Simulation summary

DFT-r2SCAN gives monoclinic Cu₃Y₂AlO₆ [C2/m, no. 12] (remark: doubtful: the cell and its end members may not have kept one structure) an energy of mixing from CuAlO2 and CuYO2 in the R-3m structure of 74.12 meV/atom.